First-principles data

With HSE06, we obtain for CrOBr2 in Immm a largest magnitude of the magnetisation integrated over one Cr-centred atomic sphere of 1.94 μ_B and a largest magnitude of the magnetisation integrated over one O-centred atomic sphere of 0.34 μ_B.
With HSE06, we obtain for pyrochlore Er2Mn2O7 (remark: 4f moments left out) a largest magnitude of the magnetisation integrated over one Mn-centred atomic sphere of 2.71 μ_B.
With HSE06, we obtain for GaCrF4 in C2/c a largest magnitude of the magnetisation integrated over one Cr-centred atomic sphere of 2.42 μ_B.
Calculations on Cs2RbUCl6 in Pmmn with HSE06 yield a largest magnitude of the magnetisation integrated over one U-centred atomic sphere of 2.71 μ_B.
Calculations on Na2MnTiF8 in Cmmm with HSE06 yield a largest magnitude of the magnetisation integrated over one Mn-centred atomic sphere of 4.05 μ_B.
Calculations on TlNiPuF6 in P-31c with HSE06 yield a largest magnitude of the magnetisation integrated over one Pu-centred atomic sphere of 4.39 μ_B and a largest magnitude of the magnetisation integrated over one Ni-centred atomic sphere of 1.76 μ_B.
With HSE06, we obtain for Cu3Sn(PO4)4 in Pm a largest magnitude of the magnetisation integrated over one Cu-centred atomic sphere of 0.76 μ_B.
Calculations on KYbS2 in R-3m with HSE06 yield a largest magnitude of the magnetisation integrated over one Yb-centred atomic sphere of 0.97 μ_B.